We ran PBEsol on HSE06 geometries on the Mg-N pair (Mg_C–N_C) in cubic diamond (C) (charge 0, spin 1/2, about Cs symmetry, nucleus: Mg with 1 N at 1.80 Å and 11 C at 1.84 to 2.57 Å, part of the defect, 1.87 Å from the atom with the most spin) (remark: not a gapped ground state in this method) and found that its C_Q(²⁵Mg) is 15.5 MHz and its Voronoi spin population of the atom is 0.066 electrons.